Simulation summary

EAM (force field) gives Fe3Co in Immm a lowest zone-center optical phonon frequency (negative if imaginary) of 107.0 1/cm.
DFT (LDA) gives the (010) surface of SnGe2Te3 in Cm (4.3 Å film) a calculated band gap of 0.58 eV.
PBE+D3(BJ) predicts that the Bi_Pb defect in 4H-lead iodide in P63mc (1/8 substitution) has a substitution energy E_sub of 1.79 eV.
DFT-PBEsol gives Si substituting for Sb in BaSb2O6 in P-31m (1 in 6) a unit cell dimension a of 5.249 Å, a unit-cell parameter c of 5.775 Å, a mean dopant–neighbour distance over the 6 closest atoms of 1.799 Å and a relative change in mean atomic volume of -3.602 %.
PBE+D3(BJ) gives a 2D form of BiBr3 (bismuth bromide) in C2/m (1L nanosheet) a conduction band minimum below the vacuum level of 4.18 eV.
DFT-PBEsol gives the (110) surface of SnWO4 (tin tungstate) in I41md (film 9.5 angstroms in thickness) (remark: doubtful: the cell isn't fully relaxed) a VBM depth below vacuum of 6.20 eV.
HSE06@PBE predicts that SrMgSe2 in P4/mmm has a calculated smallest direct gap of 1.760 eV.
DFT-PBEsol predicts that the (100) surface of Ag2CeYSe4 in C2/m (film 18.5 angstroms in thickness) has an average distance from each atom to its closest neighbor of 2.737 Å, a slab thickness d between the centres of the outermost atoms of 16.62 Å and a minimum atomic pair distance r_min of 2.534 Å.
PBE+D3(BJ) gives the (010) surface of CuAu in C2/m (13.7 Å film) a calculated band gap of 0.00 eV.
PBEsol0 predicts that a neutral Al vacancy in In2AlAs2Sb in Imm2 (30-atom cell) has a net spin magnetization integrated over the cell of 1 μB and a largest local magnetic moment (spin contribution) of 0.106 μB.
Measurements on TaC (Fm-3m) find a shear modulus of 220 GPa (B1, 300 K), a Young's modulus of 560 GPa, a C11 of 550 GPa (B1, single crystal, neutron data), a C12 of 150 GPa (B1, single crystal, neutron data) and a C44 of 190 GPa (B1, single crystal, neutron data). PET-MAD-S 1.6 (machine-learned potential) predicts that rock salt tantalum carbide has a G_VRH of 141.7 GPa, a polycrystalline Young's modulus (Hill) of 358.8 GPa, a c11 of 619.2 GPa, a c12 of 73.54 GPa and a c44 of 88.43 GPa.
PBEsol+D3(BJ)+SOC predicts that a sheet of BiSbSeTe2 in R3m (2 layers) (remark: doubtful) has a conduction band minimum below the vacuum level of 4.91 eV.
DFT (LDA) predicts that the As_i^× defect in luzonite-type In0.25Ga0.75As (vs. pure elements, 32 atoms/cell) (remark: doubtful: it includes the strain energy of another functional's geometry) has a formation enthalpy of 2.70 eV.
DFT-PBEsol predicts that a neutral Cu-on-Se antisite in CuSe2 in Pnnm (24-atom cell) has an avg. 1NN radial relaxation around the defect (+ outward, − inward) of 0.043 Å and a largest displacement magnitude among host-lattice atoms of 0.231 Å.
DFT-PBEsol predicts that the (001) surface of Rh3Te4 in C2/m (film 5.9 angstroms in thickness) has an average distance from each atom to its closest neighbor of 2.580 Å, a slab thickness d between the centres of the outermost atoms of 5.197 Å and a minimum atomic pair distance r_min of 2.567 Å.
PET-OMat-S (machine-learned potential) predicts that LiGaTe2 (lithium gallium telluride) in R3m has a G_VRH of 9.50 GPa, a polycrystalline Young's modulus (Hill) of 25.09 GPa, a c11 of 44.80 GPa, a c12 of 22.85 GPa, a c13 of 10.91 GPa and a c33 of 35.18 GPa.